Task: estimate the HSE06 result for a Sc substitutional on Nb (5-fold site) in tetragonal Ba<sub>2</sub>Nb<sub>5</sub>O<sub>9</sub> (P4/mmm, No. 123) (1-in-10 replacement).
Answer: electronic DOS in a window of about ±0.4 eV centered on the Fermi energy 0.155 states/eV per atom

Task: estimate the OFR2 result for neutral interstitial H in trigonal Li<sub>2</sub>WF<sub>6</sub> (P-31m, No. 162) (27-atom simulation cell) (remark: doubtful: the average over energy may be far from the value at the Fermi level itself, and can even change the other way).
Answer: electronic DOS in a window of about ±0.4 eV centered on the Fermi energy 0.855 states/eV per atom

Task: estimate the BEEF-vdW result for Pd substituting for Ru in La4RuZn2 (C2/m) (1 in 4).
Answer: electronic DOS in a window of about ±0.4 eV centered on the Fermi energy 0.979 states/eV per atom

Task: estimate the r2SCAN+rVV10 result for a neutral Au vacancy (site 6 of 7) in orthorhombic MnAu<sub>14</sub>Ge (Amm2, No. 38) (32-atom simulation cell).
Answer: electronic DOS in a window of about ±0.4 eV centered on the Fermi energy 0.341 states/eV per atom, spin polarization around the Fermi energy -5.70 %, net spin magnetization integrated over the cell 8.497 Bohr magnetons and maximum spin magnetic moment on a single atom 4.386 Bohr magnetons